DFT results

Calculations on VHf2C3 [#12] (ε = +2% along [010], all other strain components zero) with PET-OMAD-S (machine-learned potential) yield an energy relative to the unstrained cell of 6.400 meV/atom and a uniaxial stress, positive in tension of 9.168 GPa. Calculations on Sn2SeTe [R-3m] (+4.5% uniaxial strain along [1-100], other dimensions held) with PET-OMat-S (machine-learned potential) yield an energy relative to the unstrained cell of 11.80 meV/atom and a uniaxial stress, positive in tension of 2.683 GPa. With rigid-ion Morse (force field), we obtain for Zn2SiO4-II (biaxially strained by -3% in the (001) plane, cell otherwise fixed) an energy relative to the unstrained cell of 18.67 meV/atom and a mean in-plane stress, positive in tension of -9.163 GPa. Calculations on SnGeSi2O8 [P2/m] (+1% uniaxial strain along [010]) with rigid-ion Morse (force field) yield an energy relative to the unstrained cell of 0.946 meV/atom and a uniaxial stress, positive in tension of 3.188 GPa. With DFT (PBE), we obtain for AuCa2As [#225] (under biaxial strain of -3% in the (110) plane) an energy relative to the unstrained cell of 15.21 meV/atom and a mean in-plane stress, positive in tension of -3.587 GPa. Calculations on 2H-GaCuO2 (biaxially strained by +1.6% in the (0001) plane, cell otherwise fixed) with AM05 yield an energy relative to the unstrained cell of 5.409 meV/atom and a mean in-plane stress, positive in tension of 4.633 GPa. With r2SCAN meta-GGA, we obtain for a freestanding sheet of Ga2TeSe (biaxial strain ε∥ = +1%) an energy relative to the unstrained cell of 1.520 meV/atom and a mean in-plane stress, positive in tension of 0.867 N/m. With MACE-MPA-0 (machine-learned potential), we obtain for vacancy-ordered double perovskite PbCs2Cl6 [#225] (+1.5% [111] uniaxial strain) an energy relative to the unstrained cell of 0.294 meV/atom and a uniaxial stress, positive in tension of 0.174 GPa. With GFN1-xTB (tight binding), we obtain for Ni3IrSi4 [#6] (under biaxial strain of +1% in the (100) plane) (remark: doubtful: it relaxed to a cell whose proportions differ from the given one's by over 8%) an energy relative to the unstrained cell of 1.356 meV/atom and a mean in-plane stress, positive in tension of 1.236 GPa. Calculations on Ti3SrBa2O9 [#65] (-1.2% [100] uniaxial strain) with rigid-ion Morse (force field) yield an energy relative to the unstrained cell of 1.396 meV/atom and a uniaxial stress, positive in tension of -2.999 GPa. With rigid-ion Morse (force field), we obtain for ZrSrO3 [#63] (under biaxial strain of -2.25% in the (001) plane) an energy relative to the unstrained cell of 15.05 meV/atom and a mean in-plane stress, positive in tension of -7.948 GPa. Calculations on a freestanding sheet of MoTe2 (biaxial strain ε∥ = +1%) with r2SCAN meta-GGA yield an energy relative to the unstrained cell of 2.077 meV/atom and a mean in-plane stress, positive in tension of 1.053 N/m. Calculations on MgTe [Fm-3m] (+1.5% biaxial strain in the (001) plane) with WC yield an energy relative to the unstrained cell of 3.723 meV/atom and a mean in-plane stress, positive in tension of 1.520 GPa. With DFT (PBE), we obtain for double perovskite TiLa2MgO6 (under biaxial strain of -1.5% in the (001) plane) an energy relative to the unstrained cell of 4.981 meV/atom and a mean in-plane stress, positive in tension of -4.109 GPa. Calculations on Sn2PbBaO6 [#25] (under biaxial strain of -1% in the (100) plane) with SevenNet-0 (machine-learned potential) yield an energy relative to the unstrained cell of 2.450 meV/atom and a mean in-plane stress, positive in tension of -2.763 GPa. Calculations on Cu5AgPt2 [#65] (under biaxial strain of -0.75% in the (010) plane) with DFT (PBE) yield an energy relative to the unstrained cell of 0.592 meV/atom and a mean in-plane stress, positive in tension of -0.875 GPa. With GFN1-xTB (tight binding), we obtain for Ru3IrO8 [C2/m] (-1.5% biaxial strain in the (001) plane) an energy relative to the unstrained cell of 3.771 meV/atom and a mean in-plane stress, positive in tension of -3.667 GPa. Calculations on a sheet of HgGeTe2 (+1.2% biaxial strain in its plane) with RPBE yield an energy relative to the unstrained cell of 1.872 meV/atom and a mean in-plane stress, positive in tension of 0.595 N/m. With SevenNet-0 (machine-learned potential), we obtain for PbB2GeO6 [#148] (under biaxial strain of +1.5% in the (0001) plane) an energy relative to the unstrained cell of 3.549 meV/atom and a mean in-plane stress, positive in tension of 3.378 GPa. Calculations on TiCs2F6 [#164] (+1.2% [1-100] uniaxial strain) with r2SCAN meta-GGA yield an energy relative to the unstrained cell of 0.168 meV/atom and a uniaxial stress, positive in tension of 0.411 GPa. Calculations on a freestanding sheet of Sn2ZrS6 (biaxial strain ε∥ = +0.5%) with PET-MAD-S 1.6+D3(BJ) (machine-learned potential) yield an energy relative to the unstrained cell of 0.549 meV/atom and a mean in-plane stress, positive in tension of 0.447 N/m. Calculations on Ag2S [#63] (+3% [100] uniaxial strain) with MACE-MPA-0+D3(BJ) (machine-learned potential) (remark: doubtful: it relaxed to a cell whose proportions differ from the given one's by over 8%) yield an energy relative to the unstrained cell of 3.448 meV/atom and a uniaxial stress, positive in tension of 1.881 GPa. With r2SCAN meta-GGA, we obtain for a freestanding sheet of TiZrS2Se2 (uniaxially strained by +2% along a shortest lattice vector, transverse dimensions unchanged) an energy relative to the unstrained cell of 3.080 meV/atom and a uniaxial stress, positive in tension of 1.465 N/m. Calculations on In4NAs3 [#25] (under biaxial strain of +1% in the (010) plane) with DFT-LDA yield an energy relative to the unstrained cell of 1.739 meV/atom and a mean in-plane stress, positive in tension of 1.261 GPa. Calculations on TiScN2 [#59] (+2% [010] uniaxial strain) with PET-MAD-S 1.6 (machine-learned potential) yield an energy relative to the unstrained cell of 5.337 meV/atom and a uniaxial stress, positive in tension of 8.171 GPa. Calculations on MoW3O12 [#75] (under biaxial strain of -1.5% in the (001) plane) with DFT (PBE) yield an energy relative to the unstrained cell of 2.499 meV/atom and a mean in-plane stress, positive in tension of -2.001 GPa. With DFT (PBEsol), we obtain for CdK2Se2O6 [#166] (under biaxial strain of -1% in the (0001) plane) an energy relative to the unstrained cell of 1.445 meV/atom and a mean in-plane stress, positive in tension of -1.365 GPa. Calculations on HgCdTe2 [#156] (-1.2% [1-100] uniaxial strain) with PET-OMAD-S (machine-learned potential) yield an energy relative to the unstrained cell of 0.483 meV/atom and a uniaxial stress, positive in tension of -0.382 GPa. With DFT-LDA, we obtain for MoWTe4 [#187] (under biaxial strain of -1.6% in the (0001) plane) an energy relative to the unstrained cell of 7.074 meV/atom and a mean in-plane stress, positive in tension of -2.894 GPa. Calculations on CsW2O6 [Fd-3m] (+2% biaxial strain in the (001) plane, other dimensions held) with PET-OMat-S (machine-learned potential) yield an energy relative to the unstrained cell of 10.67 meV/atom and a mean in-plane stress, positive in tension of 5.069 GPa. Calculations on Zr3Mo2AlN6 [P3m1] (-3% uniaxial strain along [0001]) with PET-OMAD-S (machine-learned potential) yield an energy relative to the unstrained cell of 14.01 meV/atom and a uniaxial stress, positive in tension of -13.53 GPa. Calculations on wurtzite ZnTe [#186] (-2% [0001] uniaxial strain) with bond-order (force field) yield an energy relative to the unstrained cell of 2.617 meV/atom and a uniaxial stress, positive in tension of -1.520 GPa.